DFT results

W3MoS8 (P-6m2), neutral H interstitial, 48-atom cell; PBE+D3(BJ); maximum atomic displacement in the host lattice: 0.096 angstrom
ordered Hf$_{0.5}$Zr$_{0.5}$O$_{2}$ (I4$_{1}$/a), neutral interstitial Li atom, calculated in a cell of 24 atoms; PBEsol; maximum atomic displacement in the host lattice: 0.301 angstrom
ordered GaAs$_{0.8}$Sb$_{0.2}$ (Cm), neutral interstitial Ga, calculated in a cell of 30 atoms; LDA; maximum atomic displacement in the host lattice: 0.149 angstrom
CaMg2Bi2 (P-3m1), neutral H interstitial, 30-atom cell; PBEsol; maximum atomic displacement in the host lattice: 0.325 angstrom
Ga$_{10}$AlInP$_{10}$As$_{2}$ (P1), neutral interstitial P, calculated in a cell of 24 atoms; PBEsol; maximum atomic displacement in the host lattice: 0.744 angstrom
SrZn2P2 (P-3m1), neutral Zn interstitial, 30-atom cell; PBEsol; maximum atomic displacement in the host lattice: 0.135 angstrom
HfZr3O8 (Pmm2), neutral O vacancy (site 6 of 6), 24-atom cell; PBEsol; maximum atomic displacement in the host lattice: 0.093 angstrom
Au-Be compound AuBe (P2$_{1}$3), neutral interstitial B atom, calculated in a cell of 32 atoms; r2SCAN; maximum atomic displacement in the host lattice: 0.256 angstrom
indium gallium aluminum arsenide In$_{3}$Ga$_{2}$AlAs$_{6}$ (P3m1), neutral interstitial Ga, calculated in a cell of 36 atoms; PBEsol; maximum atomic displacement in the host lattice: 0.358 angstrom
zinc-blende Si$_{0.5}$Sn$_{0.5}$, neutral interstitial Sn, calculated in a cell of 32 atoms; PBEsol; maximum atomic displacement in the host lattice: 1.742 angstrom
scandium indium gallium nitride Sc$_{2}$In$_{2}$GaN$_{5}$ (R3m), neutral interstitial O atom, calculated in a cell of 30 atoms; LDA; maximum atomic displacement in the host lattice: 0.576 angstrom
Ag-Al compound AgAl$_{3}$ (P$\bar{1}$), neutral interstitial Ag, calculated in a cell of 32 atoms; PBE; maximum atomic displacement in the host lattice: 1.775 angstrom